Calculated properties

SrRh6Sn3P (P-6m2) / r2SCAN / formation energy from the elements -0.62 eV per atom
Pb2Cd3SnSe6 (P3m1) / PET-OMAD-S (machine-learned potential) / mean atomic volume 24.9 A^3/atom